r2SCAN with spin–orbit coupling predicts that LiRuIn2 in Fm-3m (remark: not checked against measurements) has a ballistic conductance per unit area across the (001) plane of 0.754 ×10¹⁵ S/m², a ballistic conductance per unit area across the (110) plane of 0.746 ×10¹⁵ S/m², a ballistic conductance per unit area across the (111) plane of 0.735 ×10¹⁵ S/m² and a ⟨G/A⟩ in the ballistic limit, averaged over all plane normals of 0.747 ×10¹⁵ S/m².
DFT-r2SCAN predicts that CaNiGa2 in Cmcm, no. 63 (r2SCAN-optimized geometry with lattice parameters a < c < b) has a ballistic conductance per unit area across the (111) plane of 0.613 ×10¹⁵ S/m².
DFT-HSE06 gives YReB4 in Pbam, no. 55 (crystal structure from r2SCAN, cell edges c, a, b in order of increasing length) a ballistic conductance per unit area across the (001) plane of 0.194 ×10¹⁵ S/m², a ballistic conductance per unit area across the (100) plane of 0.245 ×10¹⁵ S/m², a ballistic conductance per unit area across the (010) plane of 0.154 ×10¹⁵ S/m², a ballistic conductance per unit area across the (110) plane of 0.230 ×10¹⁵ S/m², a ballistic conductance per unit area across the (101) plane of 0.217 ×10¹⁵ S/m² and a ballistic conductance per unit area across the (011) plane of 0.195 ×10¹⁵ S/m².
LAK predicts that LiPdAl2 in Fm-3m, no. 225 (DFT-r2SCAN optimised crystal structure) has a ballistic conductance per unit area across the (001) plane of 0.664 ×10¹⁵ S/m², a ballistic conductance per unit area across the (110) plane of 0.678 ×10¹⁵ S/m² and a ballistic conductance per unit area across the (111) plane of 0.723 ×10¹⁵ S/m².
DFT-PBEsol predicts that Zr3O in R32, no. 155 (DFT-r2SCAN optimised crystal structure) has a ballistic conductance per unit area across the (0001) plane of 0.262 ×10¹⁵ S/m², a ballistic conductance per unit area across the (10-10) plane of 0.163 ×10¹⁵ S/m², a ballistic conductance per unit area across the (11-20) plane of 0.162 ×10¹⁵ S/m² and a ballistic conductance per unit area across the (10-11) plane of 0.166 ×10¹⁵ S/m².
r2SCAN with spin–orbit coupling predicts that hcp zirconium (DFT-r2SCAN optimised crystal structure) has a ballistic conductance per unit area across the (0001) plane of 0.587 ×10¹⁵ S/m², a ballistic conductance per unit area across the (10-10) plane of 0.468 ×10¹⁵ S/m², a ballistic conductance per unit area across the (11-20) plane of 0.483 ×10¹⁵ S/m² and a ballistic conductance per unit area across the (10-11) plane of 0.507 ×10¹⁵ S/m².
LAK gives LuOsB2 in Pnma, no. 62 (structure optimized with r2SCAN, axes chosen so that c > a > b) a ballistic conductance per unit area across the (111) plane of 0.224 ×10¹⁵ S/m².
DFT-PBEsol gives AlB2-type ScB2 in P6/mmm (remark: not checked against measurements) a ballistic conductance per unit area across the (0001) plane of 0.694 ×10¹⁵ S/m², a ballistic conductance per unit area across the (10-10) plane of 0.795 ×10¹⁵ S/m², a ballistic conductance per unit area across the (11-20) plane of 0.790 ×10¹⁵ S/m², a ballistic conductance per unit area across the (10-11) plane of 0.775 ×10¹⁵ S/m² and a ⟨G/A⟩ in the ballistic limit, averaged over all plane normals of 0.773 ×10¹⁵ S/m².
DFT-r2SCAN gives In3Te4 in R-3m (r2SCAN structure) (remark: without dispersion, so weakly bound layers or chains may lie too far apart) a ballistic conductance per unit area across the (0001) plane of 0.0713 ×10¹⁵ S/m², a ballistic conductance per unit area across the (10-10) plane of 0.216 ×10¹⁵ S/m², a ballistic conductance per unit area across the (11-20) plane of 0.214 ×10¹⁵ S/m² and a ballistic conductance per unit area across the (10-11) plane of 0.215 ×10¹⁵ S/m².
DFT-PBEsol gives ScPdZn in Cmcm, no. 63 (r2SCAN-optimized geometry with lattice parameters a < c < b) a ballistic conductance per unit area across the (111) plane of 0.623 ×10¹⁵ S/m².
DFT-r2SCAN gives Pt2Ga in Pmma (r2SCAN structure, axes b < c < a) a ballistic conductance per unit area across the (111) plane of 0.148 ×10¹⁵ S/m².
DFT-PBEsol predicts that Sc2Pt in Pnma (r2SCAN structure, axes b < a < c) has a ballistic conductance per unit area across the (111) plane of 0.387 ×10¹⁵ S/m².
LAK predicts that HfSb in Cmcm (r2SCAN structure, axes a < b < c) has a ballistic conductance per unit area across the (001) plane of 0.275 ×10¹⁵ S/m², a ballistic conductance per unit area across the (100) plane of 0.295 ×10¹⁵ S/m², a ballistic conductance per unit area across the (010) plane of 0.249 ×10¹⁵ S/m², a ballistic conductance per unit area across the (110) plane of 0.287 ×10¹⁵ S/m², a ballistic conductance per unit area across the (101) plane of 0.291 ×10¹⁵ S/m² and a ballistic conductance per unit area across the (011) plane of 0.264 ×10¹⁵ S/m².
LAK predicts that ZrIrSi in Pnma, no. 62 (structure optimized with r2SCAN, axes chosen so that c > a > b) has a ballistic conductance per unit area across the (111) plane of 0.408 ×10¹⁵ S/m².
DFT-PBEsol gives Pt5Ga3 in Cmmm, no. 65 (crystal structure from r2SCAN, cell edges c, a, b in order of increasing length) (remark: the lattice has imaginary phonons at 295 K in one or more functionals) a ballistic conductance per unit area across the (001) plane of 0.545 ×10¹⁵ S/m², a ballistic conductance per unit area across the (100) plane of 0.654 ×10¹⁵ S/m², a ballistic conductance per unit area across the (010) plane of 0.310 ×10¹⁵ S/m², a ballistic conductance per unit area across the (110) plane of 0.525 ×10¹⁵ S/m², a ballistic conductance per unit area across the (101) plane of 0.555 ×10¹⁵ S/m² and a ballistic conductance per unit area across the (011) plane of 0.513 ×10¹⁵ S/m².
r2SCAN with spin–orbit coupling predicts that KRh2As2 in I4/mmm (r2SCAN structure) has a ballistic conductance per unit area across the (001) plane of 0.0995 ×10¹⁵ S/m², a ballistic conductance per unit area across the (100) plane of 0.374 ×10¹⁵ S/m², a ballistic conductance per unit area across the (110) plane of 0.362 ×10¹⁵ S/m², a ballistic conductance per unit area across the (101) plane of 0.360 ×10¹⁵ S/m² and a ballistic conductance per unit area across the (111) plane of 0.355 ×10¹⁵ S/m².
DFT-PBEsol gives orthorhombic CuS in Cmcm (r2SCAN structure, axes a < b < c) a ballistic conductance per unit area across the (111) plane of 0.412 ×10¹⁵ S/m².
DFT-PBEsol predicts that ZrBi2 in Pnnm, no. 58 (crystal structure from r2SCAN, cell edges c, a, b in order of increasing length) (remark: without dispersion, so weakly bound layers or chains may lie too far apart) has a ballistic conductance per unit area across the (111) plane of 0.103 ×10¹⁵ S/m².
DFT-r2SCAN gives Nb7B6C3 in Cmmm, no. 65 (r2SCAN-optimized geometry with lattice parameters a < c < b) a ballistic conductance per unit area across the (111) plane of 0.342 ×10¹⁵ S/m².
DFT-r2SCAN gives HfNiP in Pnma (r2SCAN structure, axes b < a < c) a ballistic conductance per unit area across the (001) plane of 0.338 ×10¹⁵ S/m², a ballistic conductance per unit area across the (100) plane of 0.436 ×10¹⁵ S/m², a ballistic conductance per unit area across the (010) plane of 0.296 ×10¹⁵ S/m², a ballistic conductance per unit area across the (110) plane of 0.336 ×10¹⁵ S/m², a ballistic conductance per unit area across the (101) plane of 0.409 ×10¹⁵ S/m² and a ballistic conductance per unit area across the (011) plane of 0.310 ×10¹⁵ S/m².
DFT-HSE06 predicts that Pd2Zn in Pnma, no. 62 (structure optimized with r2SCAN, axes chosen so that c > a > b) has a ballistic conductance per unit area across the (001) plane of 0.420 ×10¹⁵ S/m², a ballistic conductance per unit area across the (100) plane of 0.443 ×10¹⁵ S/m², a ballistic conductance per unit area across the (010) plane of 0.289 ×10¹⁵ S/m², a ballistic conductance per unit area across the (110) plane of 0.390 ×10¹⁵ S/m², a ballistic conductance per unit area across the (101) plane of 0.455 ×10¹⁵ S/m² and a ballistic conductance per unit area across the (011) plane of 0.341 ×10¹⁵ S/m².
LAK gives Cu3Au-type NbIr3 (DFT-r2SCAN optimised crystal structure) a ballistic conductance per unit area across the (001) plane of 0.573 ×10¹⁵ S/m², a ballistic conductance per unit area across the (110) plane of 0.541 ×10¹⁵ S/m² and a ballistic conductance per unit area across the (111) plane of 0.554 ×10¹⁵ S/m².
r2SCAN with spin–orbit coupling predicts that Al2NiSc in Cmcm, no. 63 (remark: not checked against measurements) has a ballistic conductance per unit area across the (001) plane of 0.344 ×10¹⁵ S/m², a ballistic conductance per unit area across the (100) plane of 0.554 ×10¹⁵ S/m², a ballistic conductance per unit area across the (010) plane of 0.415 ×10¹⁵ S/m², a ballistic conductance per unit area across the (110) plane of 0.559 ×10¹⁵ S/m², a ballistic conductance per unit area across the (101) plane of 0.506 ×10¹⁵ S/m² and a ballistic conductance per unit area across the (011) plane of 0.404 ×10¹⁵ S/m².
r2SCAN with spin–orbit coupling predicts that half-Heusler MgNiSb in F-43m (r2SCAN structure) has a ballistic conductance per unit area across the (001) plane of 0.687 ×10¹⁵ S/m², a ballistic conductance per unit area across the (110) plane of 0.683 ×10¹⁵ S/m² and a ballistic conductance per unit area across the (111) plane of 0.726 ×10¹⁵ S/m².
r2SCAN with spin–orbit coupling predicts that La5Ni6In11 in Cmmm, no. 65 (crystal structure from r2SCAN, cell edges c, a, b in order of increasing length) has a ballistic conductance per unit area across the (111) plane of 0.242 ×10¹⁵ S/m².
r2SCAN with spin–orbit coupling gives Rh in Fm-3m (r2SCAN structure) a ballistic conductance per unit area across the (001) plane of 2.31 ×10¹⁵ S/m², a ballistic conductance per unit area across the (110) plane of 2.26 ×10¹⁵ S/m² and a ballistic conductance per unit area across the (111) plane of 2.15 ×10¹⁵ S/m².
r2SCAN with spin–orbit coupling predicts that δ-Ni5Ga3 (crystal structure from r2SCAN, cell edges c, a, b in order of increasing length) has a ballistic conductance per unit area across the (001) plane of 0.586 ×10¹⁵ S/m², a ballistic conductance per unit area across the (100) plane of 0.645 ×10¹⁵ S/m², a ballistic conductance per unit area across the (010) plane of 0.484 ×10¹⁵ S/m², a ballistic conductance per unit area across the (110) plane of 0.569 ×10¹⁵ S/m², a ballistic conductance per unit area across the (101) plane of 0.592 ×10¹⁵ S/m² and a ballistic conductance per unit area across the (011) plane of 0.578 ×10¹⁵ S/m².
DFT-PBEsol predicts that lead (Pb) in Fm-3m, no. 225 (remark: not checked against measurements; the lattice has imaginary phonons at 295 K in one or more functionals) has a ballistic conductance per unit area across the (001) plane of 0.990 ×10¹⁵ S/m², a ballistic conductance per unit area across the (110) plane of 0.896 ×10¹⁵ S/m², a ballistic conductance per unit area across the (111) plane of 0.945 ×10¹⁵ S/m² and a ⟨G/A⟩ in the ballistic limit, averaged over all plane normals of 0.943 ×10¹⁵ S/m².
LAK gives SrPdGe3 in I4mm, no. 107 (DFT-r2SCAN optimised crystal structure) a ballistic conductance per unit area across the (001) plane of 0.386 ×10¹⁵ S/m², a ballistic conductance per unit area across the (100) plane of 0.526 ×10¹⁵ S/m², a ballistic conductance per unit area across the (110) plane of 0.525 ×10¹⁵ S/m², a ballistic conductance per unit area across the (101) plane of 0.514 ×10¹⁵ S/m² and a ballistic conductance per unit area across the (111) plane of 0.517 ×10¹⁵ S/m².
r2SCAN with spin–orbit coupling gives SrNi2Ge2 in I4/mmm (r2SCAN structure) a ballistic conductance per unit area across the (001) plane of 0.509 ×10¹⁵ S/m², a ballistic conductance per unit area across the (100) plane of 0.769 ×10¹⁵ S/m², a ballistic conductance per unit area across the (110) plane of 0.735 ×10¹⁵ S/m², a ballistic conductance per unit area across the (101) plane of 0.768 ×10¹⁵ S/m² and a ballistic conductance per unit area across the (111) plane of 0.739 ×10¹⁵ S/m².
DFT-HSE06 gives ThCr2Si2-type BaRh2As2 (DFT-r2SCAN optimised crystal structure) a ballistic conductance per unit area across the (001) plane of 0.420 ×10¹⁵ S/m², a ballistic conductance per unit area across the (100) plane of 0.438 ×10¹⁵ S/m², a ballistic conductance per unit area across the (110) plane of 0.448 ×10¹⁵ S/m², a ballistic conductance per unit area across the (101) plane of 0.448 ×10¹⁵ S/m² and a ballistic conductance per unit area across the (111) plane of 0.454 ×10¹⁵ S/m².
DFT-PBEsol gives Ni2ZrSn in Fm-3m (r2SCAN structure) a ballistic conductance per unit area across the (001) plane of 0.535 ×10¹⁵ S/m², a ballistic conductance per unit area across the (110) plane of 0.548 ×10¹⁵ S/m² and a ballistic conductance per unit area across the (111) plane of 0.573 ×10¹⁵ S/m².